Simulation summary

When V$_{\mathrm{Sb}}^{0}$ (next to 4 Ga) in InGa$_{4}$AlSb$_{6}$ (space group P2) (24-atom cell) is calculated with r2SCAN meta-GGA, the mean outward relaxation of the nearest neighbours around the defect is -0.073 Å and the maximum atomic displacement in the host lattice is 0.690 Å.
When Al$_{2}$Te$_{2}$S$_{3}$ (space group C2/m) is calculated with HSE06+D3(BJ), the atomic volume is 23.9 Å³/atom.
When a nanosheet of LaFI$_{2}$ (space group P6$_{3}$/mmc) (4 layers) is calculated with SevenNet-0+D3(BJ) (machine-learned potential), the cleaving energy is 0.23 J/m^2.
We ran HSE06 hybrid DFT on W$_{\mathrm{V}}$ in Hf$_{2}$Nb$_{2}$VC$_{5}$ (space group R3m) (1 in 4) and found that its mean density of states in a window of roughly ±0.4 eV centred on E$_{F}$ is 0.217 states/eV per atom.
When the (0001) surface of Ti2TaMo2 (space group R-3m) (9.2 Å film) is calculated with DFT (PBEsol), the mean density of states in a window of roughly ±0.2 eV centred on E$_{F}$ is 1.279 states/eV per atom.
When Ta2Co3Ni3Al4 (space group I4/mmm) is calculated with r2SCAN meta-GGA, the mass per unit volume is 9.271 g/cm³, the ⟨d$_{NN}$⟩ is 2.469 Å, the cell length a is 3.960 Å, the cell parameter along the c axis is 18.79 Å, the mean interatomic distance between cobalt and its 8 nearest neighbouring atoms is 2.527 Å and the mean interatomic distance between nickel and its 8 nearest neighbouring atoms is 2.530 Å.
When a neutral Ga-on-In antisite (site 4 of 4) in In4GaBAs6 (space group P1) (36-atom cell) is calculated with r2SCAN meta-GGA, the mean outward relaxation of the nearest neighbours around the defect is -0.139 Å and the maximum atomic displacement in the host lattice is 0.165 Å.
We ran DFT (PBEsol) on Y$_{2}$ZrAs$_{3}$ (space group I4/mmm) and found that its lowest Γ-point phonon frequency excluding acoustic modes (imaginary reported as negative) is 81.39 cm-1.
When Ga$_{2}$Al$_{5}$GeSb$_{8}$ (space group P1) (close pair) is calculated with HSE06 hybrid DFT, the calculated max. energy gap near E$_{F}$ is 0.513 eV and the calculated HOMO-LUMO gap is 0.000 eV.
We ran r2SCAN meta-GGA on Zn2GeSi2O8 (space group C2/m) and found that its mean interatomic distance between zinc and its 6 nearest neighbouring atoms is 2.126 Å.
When CuTiGe (010) (space group Pnma) (3.8 Å film) is calculated with DFT (PBEsol), the WF is 4.32 eV.
When ScHfN$_{2}$ (space group R$\bar{3}$m) is calculated with PET-OMat-S (machine-learned potential), the K$_{0}$ is 223 GPa.